Simulation summary

When K2NaVBr6 (space group Fm-3m, #225) is calculated with r2SCAN+U+rVV10 shifted to the HSE06 gap, the α_dir(589 nm) is 0.00 per μm and the ideal solar conversion efficiency of a 0.5 micron thick PV cell without phonon-assisted absorption is 7.8 %.
When Rb3NbPo4 (space group I-43m) is calculated with r2SCAN+rVV10 shifted to the HSE06 gap, the α_dir(589 nm) is 14 per μm and the ideal solar conversion efficiency of a 0.5 micron thick PV cell without phonon-assisted absorption is 32.2 %.
We ran r2SCAN shifted to the HSE06 gap on Tl2BiNpO6 (space group Fm-3m) and found that its α_dir(589 nm) is 10 per μm and its ideal solar conversion efficiency of a 0.5 micron thick PV cell without phonon-assisted absorption is 19.8 %.
When Rb2AgFeCl6 (space group Fm-3m, #225) is calculated with r2SCAN+U+rVV10 shifted to the HSE06 gap, the α_dir(589 nm) is 0.00 per μm and the ideal solar conversion efficiency of a 0.5 micron thick PV cell without phonon-assisted absorption is 10.7 %.
When Ba2CmRuO6 (space group Fm-3m, #225) is calculated with r2SCAN shifted to the HSE06 gap, the α_dir(589 nm) is 15 per μm and the ideal solar conversion efficiency of a 0.5 micron thick PV cell without phonon-assisted absorption is 26.3 %.
When Tl2UZrO6 (space group Fm-3m, #225) is calculated with r2SCAN shifted to the HSE06 gap, the α_dir(589 nm) is 0.081 per μm and the ideal solar conversion efficiency of a 0.5 micron thick PV cell without phonon-assisted absorption is 15.7 %.
When MnCr2Se4 (space group Fd-3m) is calculated with r2SCAN shifted to the HSE06 gap, the α_dir(589 nm) is 9.9 per μm and the ideal solar conversion efficiency of a 0.5 micron thick PV cell without phonon-assisted absorption is 11.9 %.
We ran r2SCAN shifted to the HSE06 gap on NbRhGe (space group F-43m) and found that its α_dir(589 nm) is 10 per μm and its ideal solar conversion efficiency of a 0.5 micron thick PV cell without phonon-assisted absorption is 20.9 %.
We ran r2SCAN+rVV10 shifted to the HSE06 gap on Li3VSe4 (space group P-43m, #215) and found that its α_dir(589 nm) is 0.00 per μm and its ideal solar conversion efficiency of a 0.5 micron thick PV cell without phonon-assisted absorption is 4.2 %.
When half-Heusler LiMgBi is calculated with r2SCAN shifted to the HSE06 gap + SOC, the α_dir(589 nm) is 13 per μm and the ideal solar conversion efficiency of a 0.5 micron thick PV cell without phonon-assisted absorption is 15.0 %.
We ran r2SCAN+rVV10 shifted to the HSE06 gap on BaAgP (space group P213, #198) and found that its α_dir(589 nm) is 30 per μm and its ideal solar conversion efficiency of a 0.5 micron thick PV cell without phonon-assisted absorption is 22.3 %.
When Tb2Ru2O7 (space group Fd-3m, #227) is calculated with r2SCAN shifted to the HSE06 gap, the α_dir(589 nm) is 10 per μm and the ideal solar conversion efficiency of a 0.5 micron thick PV cell without phonon-assisted absorption is 21.4 %.
We ran r2SCAN shifted to the HSE06 gap on BaSrBiInO6 (space group F-43m) and found that its α_dir(589 nm) is 5.4 per μm and its ideal solar conversion efficiency of a 0.5 micron thick PV cell without phonon-assisted absorption is 15.7 %.
We ran r2SCAN shifted to the HSE06 gap on Ag3Ge5P6 (space group I-43m, #217) and found that its α_dir(589 nm) is 19 per μm and its ideal solar conversion efficiency of a 0.5 micron thick PV cell without phonon-assisted absorption is 28.8 %.
We ran r2SCAN+rVV10 shifted to the HSE06 gap on FeZr6Cl15 (space group Im-3m) and found that its α_dir(589 nm) is 6.3 per μm and its ideal solar conversion efficiency of a 0.5 micron thick PV cell without phonon-assisted absorption is 3.8 %.
When MnTa4Se8 (space group F-43m, #216) is calculated with r2SCAN shifted to the HSE06 gap, the α_dir(589 nm) is 18 per μm and the ideal solar conversion efficiency of a 0.5 micron thick PV cell without phonon-assisted absorption is 24.2 %.